{"formula": "amorphous In-Ga-Zn-O (In:Ga:Zn = 2:1:3)", "case": "O atom (bonded to 1 In and 3 Zn at 2.02 to 2.26 Å), defect-free, quenched sample 5", "xc": "r2SCAN meta-GGA", "remark": "such values missed their lab check; a learned potential made the glass", "C_Q(¹⁷O) [MHz]": 2.54, "EFG asymmetry parameter η": 0.79}
{"formula": "SiH2I2(ads) → SiH2I(ads) + I(ads) on Si-terminated NbSi2(10-12) at an I precoverage of 5.2 nm⁻²", "case": "1.53 nm² cell", "xc": "r2SCAN+rVV10//rev-vdW-DF2", "remark": "not checked against measurements; the surface itself rearranges; an adsorbed state may be short-lived", "ΔE_rxn (species adsorbed separately) [eV]": -0.81}
{"formula": "wurtzite-type GaN with magnesium substituted on 16.7% and hafnium on 16.7% of the cation sites", "case": "(0001) film at 0% biaxial strain, one quasi-random Ga32Mg8Hf8N48 cell, single domain", "xc": "DFT (PBEsol)", "remark": "the same calculation in r2SCAN+rVV10 missed its lab check", "effective piezoelectric coefficient d33,f of a clamped film along the film normal [pm/V]": 6.71}
{"formula": "the reaction HCOOH* → HCOO* + H* on Ru(10-15) precovered with 0.6 cymene per nm²", "case": "1.69 nm² cell, cymene: p-cymene", "xc": "rev-vdW-DF2", "remark": "not checked against measurements; an adsorbed state may be short-lived; the search may have missed a lower arrangement of the layer", "ΔE_rxn (species adsorbed separately) [eV]": -1.23}
{"formula": "O interstitial near the amorphous Al2O3/amorphous In3GaZn2O8 interface", "case": "6.2 Å into the amorphous In3GaZn2O8 from interface 2, bonded to 1 In + 2 O at charge +2, bonded to 2 In + 1 Zn at charge -2", "xc": "HISS", "remark": "one site in one model; a metastable level in HSE06; not converged with the cell's size; the same calculation in HSE06 missed its lab check", "E_t − E_v (+2/+1), a-In3GaZn2O8 [eV]": 1.50}
{"formula": "amorphous In-Ga-Zn oxide (In:Ga:Zn = 5:1:6)", "case": "In atom (bonded to 5 O; 2.85 Å from the defect) at interstitial H (charge +1; as a hydroxyl; nearest metals Ga at 2.6 Å, In at 2.7 Å, In at 2.8 Å, In at 2.9 Å and Zn at 3.3 Å)", "xc": "r2SCAN meta-GGA", "remark": "such values missed their lab check, which had only other elements; a learned potential made the glass", "C_Q(¹¹⁵In) [MHz]": 125, "EFG asymmetry parameter η": 0.54}
{"formula": "ScAl7N8", "sg": "Cm", "case": "Bi on Sc's site, an ordered alloy", "xc": "DD-RSH-CAM", "remark": "spin-orbit coupling matters here, and is left out", "(2+/1+) thermodynamic transition level above the valence band edge [eV]": 2.90, "(2+/1+) thermodynamic transition level below the conduction band edge [eV]": 3.11, "(1+/0) thermodynamic transition level above the valence band edge [eV]": 3.51, "(1+/0) thermodynamic transition level below the conduction band edge [eV]": 2.50}
{"formula": "Si2Cl6(ads) → SiCl2SiCl3(ads) + Cl(ads) on MoSi2(112) (tetragonal, Si termination, Br precoverage 4.8 nm⁻²)", "case": "1.24 nm² cell", "xc": "harmonic transition-state theory on rev-vdW-DF2", "remark": "this method missed its lab check on clean surfaces' barriers; the surface itself rearranges; the layer rearranges into a higher form than its reference, and a lower one may exist; the saddle is mainly another motion than the bond's breaking; may be too fast, as any rise to the separated fragments isn't counted", "200 °C forward rate constant, log10(k/s⁻¹)": -5.5, "300 °C forward rate constant, log10(k/s⁻¹)": -2.5, "400 °C forward rate constant, log10(k/s⁻¹)": -0.4, "log10 of the probability of reaction per impinging gas molecule at 300 °C, provided the layer does not block it": -16.5}
{"formula": "monoclinic hafnium oxide", "sg": "P21/c, no. 14", "case": "aluminum-tungsten pair (Al_{Hf}–W_{Hf}), charge 0, spin 1/2, about C1 symmetry, nucleus: O with 1 W at 1.96 Å and 2 Hf at 2.13 to 2.17 Å, 1.96 Å from the atom with the most spin", "xc": "HSE06 hybrid DFT", "¹⁷O HFC principal value A_ii (lowest in magnitude) [MHz]": 7.09, "principal component of A(¹⁷O) with the second-largest magnitude [MHz]": 8.55, "largest-magnitude principal value of the ¹⁷O hyperfine tensor [MHz]": -13.8, "core spin-polarisation contribution to A_iso(¹⁷O) [MHz]": 3.39}
{"formula": "polar tetragonal (P4mm) PbZr0.5Ti0.5O3(001) slab between the (001) faces of two short-circuited iridium electrodes", "case": "17 cation planes thick, ending in (Zr,Ti)O2, ordered alloy, fcc Ir strained to fit the film, abrupt single-domain model", "xc": "PBEsol on r2SCAN+rVV10 geometries", "remark": "not checked against measurements; carriers spilled into the film in r2SCAN+rVV10, so barriers and fields reflect a pinned band edge, not the interface", "internal electric field along the film normal (positive along the polarization) [MV/cm]": -3.2}
{"formula": "4-cation-layer brookite TiO2(210) slab in vacuum", "case": "indexed on a 9.2 × 5.4 × 5.1 Å cell, with 4 H2O taken up on each face per 73 Å² cell", "xc": "r2SCAN+rVV10", "remark": "not checked against measurements; sensitive to the arrangement of H", "⟨M–O⟩ bond length of 2-coordinated O at the lower-vacuum-level termination [Å]": 1.88, "mean Bader charge on O atoms coordinated by 2 cations on the lower-vacuum-level face [e]": -1.11, "⟨M–O⟩ bond length of 3-coordinated O at the lower-vacuum-level termination [Å]": 1.97, "mean Bader charge on O atoms coordinated by 3 cations on the lower-vacuum-level face [e]": -1.18, "average cation–OH bond length for OH coordinated to 1 cation on the lower-vacuum-level face [Å]": 1.88, "average OH Bader charge on the termination with the lower vacuum level (species bound to 1 cation) [e]": -0.58}
{"formula": "AlN (aluminum nitride)", "case": "yttrium-zinc pair (Y_{Al}–Zn_{Al}), charge 0, spin 1/2, about Cs symmetry, nucleus: N with 4 Al at 1.85 to 1.91 Å, 2.85 Å from the atom with the most spin, mean of 2 alike", "xc": "HSE06 hybrid DFT", "¹⁴N HFC principal value A_ii (lowest in magnitude) [MHz]": -0.65, "intermediate-magnitude principal value of the ¹⁴N hyperfine tensor [MHz]": -0.65, "A(¹⁴N) principal value (largest in magnitude) [MHz]": 3.71, "core polarisation term of the ¹⁴N isotropic HFCC [MHz]": -1.30}
{"formula": "amorphous Ga2O3", "case": "Ga atom (with a share of the trapped electrons; neighbours O at 1.90, 1.90 and 1.94 Å; H at 2.13 Å; nearest metal Ga at 2.41 Å; 1.68 Å from the defect) at an O vacancy holding one H (charge -1; as H on metal; the missing O was bonded to 3 Ga; nearest metals Ga at 1.7 Å, Ga at 1.7 Å, Ga at 2.0 Å, Ga at 3.3 Å and Ga at 3.3 Å)", "xc": "HSE06 on r2SCAN geometries", "remark": "such values missed their lab check; a learned potential made the glass; metals trap two of the electrons", "NQCC C_Q for Ga-71 [MHz]": -23.5, "EFG asymmetry parameter η": 0.55}
{"formula": "the gas-phase protolysis In(CH3)3 + PH3 → In(CH3)2(PH2) + CH4", "xc": "ωB97M-V//ωB97X-D3(BJ)", "quantum tunnelling correction factor at 100 °C from the Eckart model for the highest transition state": 5.8, "quantum tunnelling correction factor at 200 °C from the Eckart model for the highest transition state": 2.6, "quantum tunnelling correction factor at 300 °C from the Eckart model for the highest transition state": 1.9, "quantum tunnelling correction factor at 400 °C from the Eckart model for the highest transition state": 1.5}
{"formula": "clean Si0.5Ge0.5(001)-2×1", "case": "band of the Si-Si stretch of SiH3 bonded to Si (mixed with the motion of the slab's own bonds; one mode per cell) at the reacting site after the step Si2H6(g) → Si2H5* + H* (at the two atoms of one dimer (bare Si and bare Si)), 2.5 nm² cell", "xc": "DFT (PBEsol)", "remark": "the product may have lower forms", "harmonic frequency ω [cm^-1]": 403}
{"formula": "CuAu-I ordered In0.5Ga0.5As", "sg": "P-4m2, no. 115", "case": "gold substitutional on gallium (Au_{Ga}), an ordered alloy, in its lowest form at each charge", "xc": "DD-r2SCAN", "remark": "the spin is unsure; not checked against measurements", "lowest principal value of the force dipole tensor at defect charge q = 0 (positive when it dilates the crystal) [eV]": -5.2, "middle principal value of the elastic dipole tensor P_ij at q = 0 (positive = expands the crystal) [eV]": 4.0, "largest principal value of the elastic dipole tensor in charge state 0 (positive for lattice expansion) [eV]": 4.0}
{"formula": "the reaction PtCl2(CO)2* → PtCl2(CO)* + CO* on Si-terminated PtSi(011) (axes b < a < c) precovered with 5.7 I per nm²", "case": "1.58 nm² cell", "xc": "optB88-vdW//rev-vdW-DF2", "remark": "the same calculation in rev-vdW-DF2 missed its lab check on clean surfaces' barriers; the surface itself rearranges; it may split as it lands; the layer rearranges into a higher form than its reference, and a lower one may exist; getting through the layer probably has a higher barrier; only an estimate, as no saddle converged", "barrier height from the adsorbed reactant to the transition state [eV]": 1.35}
{"formula": "CoSi2 (cobalt disilicide)", "sg": "Fm-3m, no. 225", "case": "randomly placed interstitial C atoms, 12.1 per 100 lattice sites, begun on the site that a DFT search chose, begun with parallel moments", "xc": "DFT (PBEsol)", "remark": "the interstitials may not be on their most stable site; many defects may have changed form on relaxing; some light atoms bonded to each other; not fully relaxed", "d_min(C–C) [Å]": 1.45, "smallest separation between any carbon atom and its nearest cobalt neighbour [Å]": 1.73, "smallest separation between any carbon atom and its nearest silicon neighbour [Å]": 1.75, "d_min(Co–Co) [Å]": 2.71, "smallest separation between any cobalt atom and its nearest silicon neighbour [Å]": 2.12, "d_min(Si–Si) [Å]": 2.34}
{"formula": "COOH(ads) → CO2(ads) + H(ads) on HfSi(210) (Si termination, b < c < a setting)", "xc": "rev-vdW-DF2", "remark": "this method missed its lab check", "barrier height from the adsorbed reactant to the transition state [eV]": 0.51}
{"formula": "aniline adsorbed on fluorinated bixbyite Y2O3(111), with 9.3 F per nm²", "case": "coverage 0.52 per nm², intact", "xc": "rev-vdW-DF2//r2SCAN+rVV10", "remark": "not checked against measurements; one of several forms of this termination", "binding energy to the surface (negative if bound) [eV]": -0.96}
{"formula": "polar o-phase (Pca21) Hf0.5Zr0.5O2 (101) film with 8 layers of metal ions and vacuum on both sides", "case": "polar axis c, Hf and Zr in alternate planes, with 1 NH3 taken up on each face per 37 Å² cell", "xc": "r2SCAN+rVV10", "remark": "not checked against measurements; it may have no barrier to the lower form; only metastable", "mean metal–NH2 distance for NH2 bonded to 1 metal atom at the positive polar face [Å]": 2.10, "average Bader charge q_B of NH2 attached to 1 cation on the positively polarised face [e]": -0.62, "average metal–oxygen bond distance for O bonded to 3 cations at the positively poled surface [Å]": 2.12, "mean Bader partial charge on oxygen atoms bridging 3 cations at the face toward which the polarization points [e]": -1.31, "average bond length of OH coordinated to 2 cations on the positively polarized surface [Å]": 2.20, "Bader charge averaged over OH species bonded to 2 cations at the surface with positive bound charge [e]": -0.72}
{"formula": "CH2CH2OH adsorbate on Ir(111) predosed with 1.9 hfac per square nanometre", "case": "1.61 nm² cell, hfac: hexafluoroacetylacetonate", "xc": "rev-vdW-DF2", "net Bader charge of the adsorbate [e]": 0.07, "work function change upon adsorption, ΔΦ [eV]": -0.31, "highest harmonic vibrational frequency of the adsorbate [cm^-1]": 3358}
{"formula": "rearranged form of amorphous SiO2 with F", "case": "one impact of a neutral 25 eV Ar atom, incident along the normal, aimed at a point 0.1 Å from the highest atom, which is F, on a line that passes 0.10 Å from F 0.8 Å above the top and 1.02 Å from Si 0.4 Å below the top, slab at 0 K, depths below the host's highest atom, negative above it", "xc": "r2SCAN molecular dynamics", "remark": "the slab is thin for this impact; one trajectory, not a mean; a learned potential made the glass", "projectile depth at 1.2 fs [Å]": -4.06, "projectile depth at 7.1 fs [Å]": -3.41, "projectile depth at 13.1 fs [Å]": -2.77, "projectile depth at 20 fs [Å]": -2.14, "projectile depth at 41.5 fs [Å]": -1.51, "projectile depth at 74.8 fs [Å]": -0.93}
{"formula": "cyclic CH(SiCl3)CHCHCHCH adsorbed on Si-terminated Mo5Si3(110)", "xc": "RPBE//rev-vdW-DF2", "remark": "the same calculation in rev-vdW-DF2 missed its lab check", "ΔE_ads (negative for stable adsorption) [eV]": -0.29, "E_f (vs. HCl(g), SiH4(g), CH4(g), H2(g)) [eV]": 4.23}
{"formula": "amorphous Ru50Zr50 with one Zr atom replaced by Li", "case": "mean over sites", "xc": "PBEsol on r2SCAN geometries", "remark": "the same calculation in r2SCAN missed its lab check; a learned potential made the glass; some hops end in hardly any well; only 1 site gave a value; sites were chosen for an easy hop of the host's atom", "Q − Q_self for the vacancy hop, with Zr as the self-diffusing atom (barrier difference less binding) [eV]": -0.08}
{"formula": "monoclinic zirconia", "sg": "P21/c, no. 14", "case": "carbon substitutional on oxygen (C_{O}), on the O site with 3 Zr neighbours at a mean 2.09 Å, net spin 2 μB at charge +2 and 1 μB at charge +1, in a metastable form at charge +2", "xc": "r2SCAN meta-GGA", "remark": "one charge is never the lowest (negative U); the host also self-traps holes; such energies were too low in their lab check", "vertical emission energy for radiative hole capture at charge state +1 [eV]": 1.05, "E_opt (vertical), hole photoionization to the valence band from charge +2 [eV]": 2.87}
{"formula": "MgF2 (110)", "case": "reaction Mg(tfac)* + F* → Mg vacancy + MgF(tfac)(g) (tfac = trifluoroacetylacetonate) at a top Mg atom (originally bonded to 5 F), 1.58 nm² cell", "xc": "RPBE//r2SCAN+rVV10", "remark": "not checked against measurements", "energy cost of releasing the etch product from the surface into the gas phase [eV]": 3.27}
{"formula": "clean IrO2(110) surface with an adsorbed Cu_3 cluster", "case": "lowest form found, unreacted with the surface", "xc": "DFT (PBEsol)", "remark": "the same calculation in r2SCAN+rVV10 missed its lab check; may include a change of the surface itself; the thin slab distorts", "average adatom–adatom binding energy per atom of the cluster, isolated-adatom reference (positive = attractive) [eV]": 0.38, "detachment energy of one atom to an isolated adatom [eV]": 0.30}
{"formula": "amorphous indium gallium oxide with an atomic In:Ga ratio of 1:5", "case": "O atom (bonded to 4 Ga; 2.51 Å from the defect) at an O vacancy with two H 4.2 and 7.2 Å away (charge +2; as one H on metal and a hydroxyl; the missing O was bonded to 3 Ga; the metals nearest to the vacant site are Ga at 1.9 Å, Ga at 2.2 Å, Ga at 2.3 Å, Ga at 3.0 Å and Ga at 3.0 Å)", "xc": "LAK on r2SCAN geometries", "remark": "such values missed their lab check; a learned potential made the glass", "C_Q(¹⁷O) [MHz]": -2.57}
{"formula": "splitting of Sn(OH)-OSnOH (SnO model cluster) at the Sn–O bond by H2O2 (its O–O bond remaining unbroken) under aqueous conditions", "case": "3 further explicit waters, etchant at 1 mol/L, a path on which the metal first binds the new group", "xc": "r2SCAN-D4/SMD//B3LYP-D4", "remark": "this method missed its lab check; in ωB97M-V/SMD it lies below a neighboring minimum, so is no barrier from that side; includes the metal's uptake of water; the metal may hold too few waters; forms with a further bridge, which can be much lower, were left out", "free energy of the second transition state (Sn–O bond formation and hydrogen transfer) with respect to the isolated reactants at 25 °C [kJ/mol]": -89.3}
{"formula": "clean Ge(001)-2×1, strained by −3.0% in its plane", "case": "reaction Si2H6(g) → SiH3* + SiH3* (dissociative adsorption; the two halves go to the two atoms of one dimer) at whichever two nearby dimer atoms give the lowest path (bare Ge and bare Ge), 2.41 nm² cell", "xc": "transition-state theory on HSE06-D3(BJ)//r2SCAN+rVV10", "remark": "r2SCAN+rVV10 missed its lab check on barriers; a lower path may exist", "log10 of the reaction rate per free site in s⁻¹ from the gas at 1 Torr and 300 °C": -1.2, "log10 of the reaction rate per free site in s⁻¹ from the gas at 1 Torr and 400 °C": -0.7, "log10 of the reaction rate per free site in s⁻¹ from the gas at 1 Torr and 500 °C": -0.3, "common logarithm of the rate constant in s⁻¹ for the adsorbed reactant to cross the barrier at 300 °C": 3.3, "common logarithm of the rate constant in s⁻¹ for the adsorbed reactant to cross the barrier at 400 °C": 4.6, "common logarithm of the rate constant in s⁻¹ for the adsorbed reactant to cross the barrier at 500 °C": 5.6}
{"formula": "cubic zinc sulfide", "case": "silicon in an interstitial position (Si_{i})", "xc": "r2SCAN meta-GGA", "remark": "the spin is unsure; a lower state may be missing; the guest may have taken a host atom's site", "unpaired electron number in the q = +4 state": 0.0, "unpaired electron number in the q = +2 state": 0.0, "unpaired electron number in the q = -2 state": 0.0}